{"compound": "Zr4BN3", "space_group": "Pm-3m, cubic", "system": "6 GPa", "method": "PET-OMat-S (machine-learned potential)", "volume [Å³/atom]": 12.3}
{"compound": "Ti8MoWRh6", "space_group": "I4/mmm", "method": "r2SCAN", "volume [Å³/atom]": 15.0}
{"compound": "intermetallic CrRhPd6", "space_group": "P4/mmm, tetragonal", "method": "r2SCAN", "remark": "not the ground state; doubtful", "volume [Å³/atom]": 14.8}
{"compound": "Ag2GeTe3", "space_group": "Cmc21, orthorhombic", "system": "(100) biaxial strain, ε = -3%", "method": "r2SCAN", "volume [Å³/atom]": 30.4}
{"compound": "SiC2N4", "space_group": "Pn-3m", "system": "+3% biaxial strain in the (001) plane", "method": "PBEsol+D3(BJ)", "volume [Å³/atom]": 20.8}
{"compound": "PNS2Cl6", "space_group": "Immm, orthorhombic", "method": "rev-vdW-DF2", "volume [Å³/atom]": 23.0}
{"compound": "C4O2Se4", "space_group": "P21/c, monoclinic", "system": "(010) biaxial strain, ε = +0.75%", "method": "HSE06+D3", "volume [Å³/atom]": 20.6}
{"compound": "AlGaP2Te4Se4", "space_group": "P1, triclinic", "system": "-0.5% uniaxial deformation along [100]", "method": "HSE06", "volume [Å³/atom]": 30.8}
{"compound": "GaAlN2", "space_group": "P-3m1", "method": "HSE06+D3", "volume [Å³/atom]": 10.4}
{"compound": "cesium sodium selenide (Cs3NaSe4)", "space_group": "Immm, orthorhombic", "method": "PBEsol", "volume [Å³/atom]": 38.3}
{"compound": "chalcopyrite CuGaTe2", "space_group": "I-42d, tetragonal", "system": "-0.5% uniaxial deformation along [110]", "method": "PET-OMat-S (machine-learned potential)", "volume [Å³/atom]": 28.1}
{"compound": "intermetallic Mg5Zr3", "space_group": "I4/mmm, tetragonal", "system": "(001) biaxial strain, ε = -3%", "method": "PBEsol", "volume [Å³/atom]": 21.0}